* Zr3Rh3Ga in #63: isotropic Eliashberg theory in r2SCAN T_c (isotropic Migdal–Eliashberg) 2.1 K
* Er2Sc3S6 in C2/m: isotropic Eliashberg theory in r2SCAN T_c (isotropic Migdal–Eliashberg) 0.3 K
* ZrTaC2 in P4/mmm: isotropic Eliashberg theory in r2SCAN T_c (isotropic Migdal–Eliashberg) 6.1 K
* Ti3GeN in #63: isotropic Eliashberg theory in r2SCAN T_c (isotropic Migdal–Eliashberg) 0.0 K
* ZrRhCu in Pnma: isotropic Eliashberg theory in r2SCAN T_c (isotropic Migdal–Eliashberg) 0.5 K
* Ti3Si2 in #127: isotropic Eliashberg theory in r2SCAN T_c (isotropic Migdal–Eliashberg) 0.0 K
* Y6Ag2In in Immm: isotropic Eliashberg theory in r2SCAN T_c (isotropic Migdal–Eliashberg) 0.7 K
* Sr2Ir2In in C2/c: Allen and Dynes's formula (on r2SCAN's linear response, with PBEsol's spin-orbit correction) T_c (isotropic Migdal–Eliashberg) 0.3 K, intrinsic coherence length ξ_0 (r²SCAN, SOC-corrected where applicable) 675 nm
* Ho3N2Se in #164, spin-orbit: if heavy: isotropic Eliashberg theory in r2SCAN T_c (isotropic Migdal–Eliashberg) 0.0 K
* CaZn5 in P6/mmm: isotropic Eliashberg theory in r2SCAN T_c (isotropic Migdal–Eliashberg) 0.5 K
* Mo2Si in #70: isotropic Eliashberg theory in r2SCAN T_c (isotropic Migdal–Eliashberg) 0.5 K
* TcCuAl2 in Fm-3m: isotropic Eliashberg theory in r2SCAN T_c (isotropic Migdal–Eliashberg) 0.2 K
* Sc4ZnAl3 in #166: isotropic Eliashberg theory in r2SCAN T_c (isotropic Migdal–Eliashberg) 0.0 K
* BaPtGe3 in I4mm: isotropic Eliashberg theory in r2SCAN T_c (isotropic Migdal–Eliashberg) 0.3 K
* Sc4S3 in #65: isotropic Eliashberg theory in r2SCAN T_c (isotropic Migdal–Eliashberg) 0.1 K
* ZrCu7Al5 in #44: isotropic Eliashberg theory in r2SCAN T_c (isotropic Migdal–Eliashberg) 0.0 K
* Nb3B4 in Immm: isotropic Eliashberg theory in r2SCAN T_c (isotropic Migdal–Eliashberg) 0.2 K
* Sr3Mg6In5 in #71: isotropic Eliashberg theory in PBEsol T_c (isotropic Migdal–Eliashberg) 0.5 K
* ordered TbSe0.5S0.5 in #160: isotropic Eliashberg theory in r2SCAN T_c (isotropic Migdal–Eliashberg) 0.0 K
* L12 ZrAl3, spin-orbit: if heavy: isotropic Eliashberg theory in r2SCAN T_c (isotropic Migdal–Eliashberg) 0.5 K
* Ba3ZnGa in Cmcm: isotropic Eliashberg theory in r2SCAN T_c (isotropic Migdal–Eliashberg) 0.0 K
* Ti2Mo3 in #166, spin-orbit: if heavy: isotropic Eliashberg theory in r2SCAN T_c (isotropic Migdal–Eliashberg) 2.4 K [measured: Ti0.4Mo0.6 (alloy, β, Im-3m): superconducting temperature 1.4 K (polycrystal, quenched from 1100 °C, magnetic)]
* Ti2Tc3 in I4/mmm: isotropic Eliashberg theory in r2SCAN T_c (isotropic Migdal–Eliashberg) 0.0 K
* V6RhCu in Pm-3: isotropic Eliashberg theory in PBEsol T_c (isotropic Migdal–Eliashberg) 1.5 K
* Y3Ru2Hg in #164, spin-orbit: if heavy: Eliashberg theory (on r2SCAN's linear response, with PBEsol's spin-orbit correction) T_c (isotropic Migdal–Eliashberg) 0.0 K, r2SCAN superconducting critical temperature from the anisotropic Eliashberg equations with any spin–orbit coupling (SOC) correction applied 0.0 K, electron-phonon interaction constant λ 0.25, α²F-weighted log-average phonon energy from r2SCAN, including any correction for SOC 10.2 meV, r2SCAN electronic specific heat coefficient γ, including any spin-orbit correction 9.03 mJ/(mol K²), electron–phonon coupling constant times mean square phonon energy (r2SCAN, including any spin–orbit correction) 45 meV²
* Sc3TaN4 in Cmmm: isotropic Eliashberg theory in PBEsol T_c (isotropic Migdal–Eliashberg) 1.6 K
* MgTi3N4 in Pm-3m, spin-orbit: if heavy: isotropic Eliashberg theory in r2SCAN T_c (isotropic Migdal–Eliashberg) 3.0 K
* Sr4GaSi3 in Pmm2: isotropic Eliashberg theory in r2SCAN T_c (isotropic Migdal–Eliashberg) 0.0 K
* Sc5SbSe5 in #8, spin-orbit: if heavy: Eliashberg theory (on r2SCAN's linear response, with PBEsol's spin-orbit correction) T_c (isotropic Migdal–Eliashberg) 0.0 K, r2SCAN superconducting critical temperature from the anisotropic Eliashberg equations with any spin–orbit coupling (SOC) correction applied 0.0 K, electron-phonon interaction constant λ 0.31, α²F-weighted log-average phonon energy from r2SCAN, including any correction for SOC 19.0 meV, r2SCAN electronic specific heat coefficient γ, including any spin-orbit correction 14.12 mJ/(mol K²), electron–phonon coupling constant times mean square phonon energy (r2SCAN, including any spin–orbit correction) 139 meV²
* Ti3Co3Ga in Cmcm: isotropic Eliashberg theory in r2SCAN T_c (isotropic Migdal–Eliashberg) 0.8 K
* SrIn5 in #191: isotropic Eliashberg theory in r2SCAN T_c (isotropic Migdal–Eliashberg) 4.7 K
* Nd2Zn2Ga3 in #63: isotropic Eliashberg theory in PBEsol T_c (isotropic Migdal–Eliashberg) 0.3 K